First-principles data

the Σ73 (11 -3 4)[11-2] symmetric tilt grain boundary in bcc W was studied in PBEsol with spin–orbit coupling + Landauer transport (remark: the same calculation in r2SCAN missed its lab check), where its specific resistance equals 1.79 fΩ m², its mean electron reflection probability equals 58.9 % and its Landauer conductance per area equals 0.3288 ×10¹⁵ S/m². Within PBEsol with spin–orbit coupling + Landauer transport, the Σ93 (825)[11-2] symmetric tilt grain boundary in fcc Ir (remark: the same calculation in r2SCAN missed its lab check) is found to have a specific resistance of 0.672 fΩ m², a mean electron reflection probability of 56.4 % and a Landauer conductance per area of 0.8402 ×10¹⁵ S/m².